Computed values

CuI (space group P-3m1, trigonal), ultrathin sheet, 2 ML; rVV10; energy of cleavage 0.34 J/m^2
AuIn(10-10) surface (space group P63/mmc, hexagonal), 14.9 Å thick film; r²SCAN; work function Φ 3.97 eV
tetragonal perovskite SnTiO3; PET-MAD-S 1.6+D3(BJ) (machine-learned potential); mean atomic volume 13.1 Å³ per atom
RhCu5(10-10) surface (space group R32, rhombohedral), 3.8 Å thick film; GGA-PBEsol; near-Fermi-level density of states (DOS, window half-width ≈ 0.2 eV) 0.722 states/eV per atom